{"formula": "CsLaTe2", "sg": "R3m", "case": "(11-20) slab, 9.3 Å slab", "xc": "HISS", "electron affinity [eV]": 2.2}
{"formula": "ZrS2 (zirconium disulfide)", "case": "vanadium-on-Zr substitution in a sheet, x_V = 11.1%", "xc": "hybrid DFT (HSE06)", "remark": "doubtful", "electron affinity [eV]": 5.6}
{"formula": "γ′-trinickel aluminide", "sg": "Pm-3m", "case": "(311) slab, 4.2 Å slab", "xc": "HSEsol", "remark": "doubtful: it includes the strain energy of another functional's geometry", "surface energy σ [J/m^2]": 2.5}
{"formula": "GdCu4In", "sg": "F-43m", "case": "Hf_{Gd}, sublattice concentration 1/4", "xc": "hybrid DFT (HSE06)", "remark": "doubtful", "total magnetization of the cell [μ_B]": 21.25, "largest single-site spin moment (m_max) [μ_B]": 6.919}
{"formula": "Hf4NbC5", "sg": "C2/m", "case": "neutral Hf vacancy (site 2 of 2), 30-atom cell", "xc": "PBEsol+DMFT", "largest persistent d-electron local moment in the paramagnet [μ_B]": 0.042, "instantaneous d-shell moment (maximum over sites) [μ_B]": 1.628}
{"formula": "La2CrGa6", "sg": "Fm-3m", "xc": "DFT-PBEsol", "remark": "not the ground state", "lattice constant a [angstrom]": 8.886}
{"formula": "Ga3Al5As8", "sg": "Cm", "case": "neutral Vac_{Al} (site 2 of 4), 32-atom supercell", "xc": "DFT (r2SCAN)", "average nearest-neighbor outward relaxation at the defect site [angstrom]": -0.087, "max. displacement of host atoms [angstrom]": 0.120}
{"formula": "MnNi3Ga", "sg": "C2/c", "case": "(110) slab, 7.8 Å slab", "xc": "SOGGA", "net magnetic moment μ [μB/atom]": 0.8}
{"formula": "TaTi3Mo5", "sg": "Cm", "xc": "PET-OMat-S (machine-learned potential)", "transverse acoustic velocity v_T in polycrystalline form [km s⁻¹]": 2.023, "elastic Debye temperature θ_D [K]": 269.5}
{"formula": "BeZnTe2", "sg": "P-4m2", "case": "neutral Vac_{Zn}, relative to the pure elements, supercell of 32 atoms", "xc": "DFT-PBEsol", "formation energy E_f [eV]": 2.1}
{"formula": "In4GaAs5", "sg": "I-4m2", "case": "(100) slab, 8.5 Å slab", "xc": "DFT (r2SCAN)", "electron affinity [eV]": 4.0}
{"formula": "NiCu3Al2", "sg": "P3m1", "case": "Zn_{Al} (site 1 of 4), x_Zn = 25%", "xc": "DFT-PBEsol", "remark": "doubtful: the cells may be in different spin or electronic states, so their differences needn't come from the stated change", "electronic DOS in a window of about ±0.4 eV centered on the Fermi energy [states/eV per atom]": 0.512, "total magnetization of the cell [μ_B]": 0.162}
{"formula": "SrPdSi3", "sg": "I4mm", "case": "(100) slab, 10.7 Å slab", "xc": "DFT (r2SCAN)", "remark": "doubtful", "electronic DOS in a window of about ±0.2 eV centered on the Fermi energy [states/eV per atom]": 0.355}
{"formula": "Ca2Pt4Ga3Al", "sg": "P-4m2", "case": "neutral Ca_{i}, relative to the pure elements, supercell of 30 atoms", "xc": "rev-vdW-DF2", "remark": "doubtful: it includes the strain energy of another functional's geometry", "formation energy E_f [eV]": 3.0}
{"formula": "Y4PtAl3", "sg": "Pmm2", "case": "neutral Vac_{Al} (site 1 of 3), 32-atom supercell", "xc": "DFT (r2SCAN)", "electronic DOS in a window of about ±0.4 eV centered on the Fermi energy [states/eV per atom]": 0.765}
{"formula": "Ge4Si9C", "sg": "Cm", "case": "neutral Vac_{Si} (site 9 of 9), relative to the pure elements, supercell of 28 atoms", "xc": "DFT-PBEsol", "formation energy E_f [eV]": 2.8}
{"formula": "InSiO3", "sg": "P-31m", "xc": "hybrid DFT (HSE06)", "atomic volume [Å³/atom]": 14}
{"formula": "FeTi2O5 (iron dititanate)", "sg": "P-1", "xc": "PBEsol+DMFT", "largest persistent d-electron local moment in the paramagnet [μ_B]": 3.821, "instantaneous d-shell moment (maximum over sites) [μ_B]": 3.860}
{"formula": "NbVMo6", "sg": "Amm2", "case": "Zr_{Nb}, sublattice concentration 1/4", "xc": "DFT (r2SCAN)", "lattice constant a [angstrom]": 4.453, "cell length b [angstrom]": 6.310, "length of lattice vector c [angstrom]": 8.923, "mean distance between the dopant and its 8 nearest neighbours [angstrom]": 2.765, "change in cell volume per atom [%]": 0.577}
{"formula": "Sb3Te2", "sg": "R-3m", "xc": "HSE12", "computed E_g [eV]": 0.0}
{"formula": "CdVO3", "sg": "Pnma", "case": "(100) slab, 21.4 Å slab", "xc": "hybrid DFT (HSE06)", "electron affinity [eV]": 2.7}
{"formula": "TiNiAl2", "sg": "P4/mmm", "case": "(110) slab, 10.0 Å slab", "xc": "DFT-PBEsol", "surface energy σ [J/m^2]": 1.9}
{"formula": "TaRhAl2", "sg": "P4/mmm", "case": "W substituting for Ta, 1 in 8", "xc": "DFT (r2SCAN)", "substitution energy [eV]": 0.9}
{"formula": "Hf2NiAg3", "sg": "P4mm", "case": "(110) slab, 9.7 Å slab", "xc": "DFT (LDA)", "net magnetic moment μ [μB/atom]": 0.0}